Simulation summary

Within PBEsol, Ti₃Al (I4/mmm, no. 139) is found to have a density of states within about 0.2 eV of the Fermi level of 1.039 states/eV per atom and a mean Fermi velocity of 2.131 10⁵ m/s.
WRuN (P4/nmm) (+2.4% uniaxial strain along [100]) was studied in r2SCAN, where its density of states within about 0.2 eV of the Fermi level equals 0.677 states/eV per atom and its uniaxial stress, positive in tension equals 11.04 GPa.
A sheet of AlGa2Sb3Te9 was studied in LDA, where its density of states within about 0.2 eV of the Fermi level equals 0.243 states/eV per atom.
Within PBE, Ti₄MoN₅ (C2/m, no. 12) (biaxial ε∥ = -2%, (001) plane) is found to have a density of states within about 0.2 eV of the Fermi level of 0.366 states/eV per atom.
Within WC, Sr₂TiNbO₆ (P4/mmm, no. 123) is found to have a density of states within about 0.2 eV of the Fermi level of 0.188 states/eV per atom.
CeRu₂Si₂ (I4/mmm, no. 139) was studied in r2SCAN (remark: doubtful), where its density of states within about 0.2 eV of the Fermi level equals 1.075 states/eV per atom.
Within vdW-DF-cx, A15 Nb₃Au is found to have a density of states within about 0.2 eV of the Fermi level of 1.403 states/eV per atom.
Within rSCAN, Pd₂Ge (P6₃/mmc, no. 194) (at 10 gigapascals) is found to have a density of states within about 0.2 eV of the Fermi level of 0.426 states/eV per atom.
Within PBEsol, CuZn (Pm-3m, no. 221) (at the lattice parameters of AuZn) is found to have a density of states within about 0.2 eV of the Fermi level of 0.292 states/eV per atom and a mean Fermi velocity of 12.35 10⁵ m/s.
ZrTiSi₂ (Pmn2₁, no. 31) (biaxial ε∥ = +1%, (001) plane) was studied in TPSS, where its density of states within about 0.2 eV of the Fermi level equals 0.290 states/eV per atom.
MoRuN2 (P3m1) was studied in PBE, where its density of states within about 0.2 eV of the Fermi level equals 0.604 states/eV per atom.
Within LDA (VWN), 1T-PtSe₂ is found to have a density of states within about 0.2 eV of the Fermi level of 0.258 states/eV per atom.
LiIrAu (Imma) (-3.6% uniaxial strain along [100]) was studied in PBEsol, where its density of states within about 0.2 eV of the Fermi level equals 0.362 states/eV per atom and its uniaxial stress, positive in tension equals -10.70 GPa.
Within PBE, HfMoN₂ (Imm2, no. 44) is found to have a density of states within about 0.2 eV of the Fermi level of 0.371 states/eV per atom.
WTiSSe3 (P3m1) was studied in LDA, where its density of states within about 0.2 eV of the Fermi level equals 0.229 states/eV per atom.
Within PBE, Pt₂Pd₄GeSi₂ (Amm2, no. 38) (ε_[001] = +0.8%, uniaxial) is found to have a density of states within about 0.2 eV of the Fermi level of 0.211 states/eV per atom, an energy relative to the unstrained cell of 0.204 meV/atom and a uniaxial stress, positive in tension of 0.636 GPa.